Computed values

crystal; symmetry; case; method; remark; result
α-SnO; P4/nmm; Lu substituting for Sn, 1 in 16; r2SCAN+D3(BJ); -; electronic density of states near the Fermi level (within about 0.4 eV) 0.111 states/eV per atom
(0001) Ni3Ge2 surface; R-3m; 18.3 Å film; r²SCAN; -; specific surface energy 1.43 J m-2
(11-20) CoCuSnBi surface; P3m1; 8.1 Å film; r2SCAN+rVV10; -; specific surface energy 1.27 J m-2
(100) Ti2Ta5 surface; I4/mmm; 4.9 Å film; r²SCAN; -; E_vac − E_F 3.59 eV
AgCu2BiF8; I422; neutral fluorine vacancy, 24-atom cell, from the pure elements; r2SCAN+D3(BJ); -; energy of formation 3.80 eV
Ba2SrRuSb2O6; P-3m1; -; BLYP; doubtful: it includes the strain energy of another functional's geometry; mixing enthalpy with respect to P-3m1 Ba3RuSb2O6 and P-3m1 Sr3RuSb2O6 -4.506 meV atom⁻¹
BaN3Cl; P21/m; -; HSE06+BSE; -; median photon energy of the optical transitions 8.925 eV
Ti6IrBi; Pm-3; Ni substituting for Ir, 1 in 4; r²SCAN; -; ΔE_sub 1.82 eV
LaGa3Al; I4mm; (100) surface, 9.0 Å film; LDA; -; E_vac − E_F 3.99 eV
(010) HfPd6Zn5 surface; Cmmm; 6.0 Å film; PBEsol; -; specific surface energy 1.58 J m-2
(010) SrLaGa2 surface; P21/m; 6.5 Å film; PBEsol; -; specific surface energy 0.88 J m-2
MgCdHgS3; P3m1; -; HSE06; -; "computed largest eigenvalue gap in the neighborhood of the Fermi level 1.667 eV; computed E_LUMO − E_HOMO 1.667 eV"